Computed values

r2SCAN predicts that the (10-10) surface of InTi4N3 (P63/mmc) (remark: on (10−10), next to Ti) has an energy of NH3's fragments side by side in r2SCAN of -1.88 eV and a transition-state energy for splitting NH3 in r2SCAN of -0.027 eV.
r2SCAN+rVV10 gives LuIn2 (Cmmm) a shear modulus of 42 GPa and a Young's modulus of 105 GPa.
r2SCAN+rVV10 gives the (010) surface plane of MgHg2Se3 (#44) a semilocal electron affinity of 5.58 eV and a semilocal ionisation energy of 6.07 eV.
r2SCAN gives Y2GaSi (#11) a shear modulus of 62 GPa and a Young's modulus of 148 GPa.